DFT results

HSE06 on r2SCAN geometries predicts that a Ga atom (bonded to 4 O; 3.86 Å from the defect) at an O vacancy holding two H (charge +2; as one H on metal and a hydroxyl; the missing O was bonded to 3 In and 1 Zn; nearest metals In at 1.8 Å, Zn at 2.0 Å, In at 2.4 Å, In at 2.6 Å and Ga at 3.5 Å) in InGaZnO4 with an amorphous structure (remark: such values missed their lab check; a learned potential made the glass; includes a lasting rearrangement of the glass) has a ⁷¹Ga quadrupolar coupling constant C_Q of 10.1 MHz.

r2SCAN+rVV10 gives the reaction O-H* + MoCl5 → O-MoCl4* + HCl at a full inhibitor layer of trimethoxy(propyl)silane (bound by Si(nPr)(OMe)3 + H* → SiC5H13O2* + CH4O; 1.8 per nm²), less one molecule per cell, on TiN(111), with a full layer of O in the places of the next N, and H on one O in three (1.62 nm² cell) (remark: not checked against measurements) a transition-state energy referenced to the reactants at infinite separation of -1.86 eV, an ETS(inhibited) − ETS(uninhibited), each at its best site of -0.52 eV, an energy of the adsorbed products relative to the separated reactants of -1.94 eV and a ΔE_rxn (separated reactants → separated products) of -1.00 eV.

transition-state theory on r2SCAN+rVV10 predicts that the reaction O-H* + MoO2Cl2 → O-MoO2Cl* + HCl at a full inhibitor layer of hexafluoroacetylacetone (enol) (bound by Hhfac + OH* → C5HO2F6* + H2O; 2.7 per nm²), less one molecule per cell, on amorphous Al2O3 surface with an OH density of 7.2 nm⁻² (1.11 nm² cell, gas at 10 Pa) (remark: not checked against measurements; one patch of a glass that a learned potential made; the slab has a lower form; with estimated vibrations) has a kB T² d ln k/dT for the reaction from the adsorbed state at 400 °C of 0.65 eV, a log10(A / s⁻¹) for the reaction from the adsorbed state at 400 °C of 13.2, a log10(k/s⁻¹) from the adsorbed state at 400 °C of 8.4, a log10 kr (reverse reaction, kr in s⁻¹) at 400 °C of 11.3 and a log10 of the fraction of impinging molecules that react at 400 °C of -5.3.

r2SCAN on r2SCAN+rVV10 geometries gives a surface W atom (bonded to 10 W, and to C of the adsorbate; 0.1 Å above the adsorbate-free surface's top heavy atom; one of 3 alike) beside reacted CoCp(CO)2 (split into C6H5CoO (on W) and CO (on W)) on clean W(110) (coverage 0.88 per nm²) (remark: other products may be lower) a W Bader charge (ground state) of 0.26 e, a QTAIM charge of W in the presence of the core hole, including the hole's charge of -0.34 e and a difference between the highest and lowest initial-state W 4f7/2 shifts of like atoms of 0.41 eV.

RPBE//rev-vdW-DF2 gives the reaction MoCp(CO)2(NO)* + O* → MoCp(CO)(NO)* + CO2* on Mo(110) (remark: this method puts whole depositions too far uphill) an energy change of the surface reaction, each species adsorbed on its own of 1.40 eV.

scalar-relativistic ωB97M-V predicts that an isolated pair of neutral Cl and Cr atoms (lowest electronic state found, relative to the separate atoms) (remark: not checked against measurements) has an interatomic potential energy U(r) at r = 1.1 Å of 44.22 eV, an interatomic potential energy U(r) at r = 1.2 Å of 28.48 eV, an interatomic potential energy U(r) at r = 1.3 Å of 17.78 eV, an interatomic potential energy U(r) at r = 1.4 Å of 10.55 eV, an interatomic potential energy U(r) at r = 1.5 Å of 5.520 eV and an interatomic potential energy U(r) at r = 1.6 Å of 1.913 eV.

ωB97M-V/SMD//B3LYP-D4 with 12 explicit outer waters predicts that the ligand exchange reaction [Ga(H2O)6]³⁺ + CHO2⁻ → [Ga(CHO2)(H2O)5]²⁺ + H2O in water (ligand, in any protonation state: formate) (remark: this method missed its lab check; the method's mean absolute error on like measurements is 1.8 log units) has a log K for binding at 25 °C of 1.9 and a standard reaction free energy ΔG° at 25 °C of -10.9 kJ mol⁻¹.

B2GP-PLYP-D3(BJ)//ωB97X-D3(BJ) gives the gas-phase dissociative ionization e⁻ + SiCpF → SiCp⁺ + F + 2 e⁻ (remark: not checked against measurements) a 0 K thermochemical threshold energy of 11.23 eV.

transition-state theory on r2SCAN+rVV10 gives the reaction Si2Cl6(g) → Si2Cl5* + Cl* (dissociative adsorption) at two bonded surface atoms (bare Si and bare Si) on otherwise hydrogen-terminated Si(110) surface (1.25 nm² cell) (remark: this method missed its lab check on barriers) a log10 of the rate constant (s⁻¹) for reaction from the adsorbed state at 800 °C of 10.5 and a log10 of the rate constant (s⁻¹) for reaction from the adsorbed state at 1000 °C of 10.7.

r2SCAN + Boltzmann transport predicts that ZrNi2Al5 (space group I4/mmm) (remark: this method missed its lab check) has a phonon-limited electrical resistivity along a at 295 K of 10.9 micro-ohm cm, a c-axis phonon-limited resistivity at 295 K of 25.1 micro-ohm cm and a direction-averaged phonon-limited resistivity at 295 K of 13.5 micro-ohm cm.

rev-vdW-DF2 gives the reaction Rh(acac)(cod)* → Rh(cyclo[CCH2CH2CHCHCH2CH2CH])(acac)* + H* on Rh(211) (acac: acetylacetonate, cod: 1,5-cyclooctadiene) (remark: this method missed its lab check) an activation energy (Ea) relative to the adsorbed reactant state of 0.17 eV and an apparent activation energy relative to the gas-phase reactant of -2.78 eV.

harmonic transition-state theory on RPBE//rev-vdW-DF2 gives the reaction SiI3N(C(CH3)(NCH3))(CH3)* → SiI2N(C(CH3)(NCH3))(CH3)* + I* on Si-terminated IrSi(011) (axes b < a < c) (remark: a lower, chelated state may have been missed; the reactant is unbound in this method, so this means little) a log₁₀ of the forward rate constant kf (s⁻¹) at 200 °C of 11.4, a log₁₀ of the forward rate constant kf (s⁻¹) at 300 °C of 11.6 and a log₁₀ of the forward rate constant kf (s⁻¹) at 400 °C of 11.7.

LAK on r2SCAN geometries gives an O atom (bonded to 3 Ga; 2.81 Å from the defect) at an O vacancy (charge 0; the missing O was bonded to 3 Ga; nearest metals Ga at 1.4 Å, Ga at 1.5 Å, Ga at 2.3 Å, Ga at 3.2 Å and Ga at 3.6 Å) in amorphous Ga2O3 (remark: such values missed their lab check; a learned potential made the glass) a ¹⁷O C_Q of 5.19 MHz.

r2SCAN+rVV10 gives a wurtzite Al0.67Sc0.33N(0001) film sandwiched between two Cu(111) electrodes under short-circuit boundary conditions (8 cation planes thick, ordered alloy with zigzag chains of the rarer cation, fcc Cu strained to fit the film, abrupt single-domain model, planes counted from the interface that the polarization points away from) (remark: not checked against measurements) a cation ⟨q_Bader⟩ in cation layer 7 of 2.24 e and a cation ⟨q_Bader⟩ in cation layer 8 of 2.15 e.

r2SCAN on HSE06 geometries gives a Mo_Hf center in baddeleyite-type HfO2 (charge +1, spin 1/2, about C1 symmetry, nucleus: Hf with 7 O at 2.04 to 2.28 Å, 3.4 Å from the atom with the most spin) (remark: hardly checked against measurements for such a metal; the isotropic part lacks core polarization) a ¹⁷⁷Hf Fermi contact hyperfine interaction of 5.88 MHz and a ¹⁷⁷Hf anisotropic hyperfine parameter b (A∥ = a + 2b) of 0.58 MHz.

r²SCAN gives a Ga atom (bonded to 5 O at 1.93 to 1.96 Å) in non-crystalline In–Ga–Zn oxide with [In]:[Ga]:[Zn] = 2:2:1 (defect-free, quenched sample 8) (remark: such values missed their lab check; a learned potential made the glass) a ⁷¹Ga quadrupolar coupling constant C_Q of 20.7 MHz and an asymmetry ηQ of the quadrupole coupling tensor of 0.12.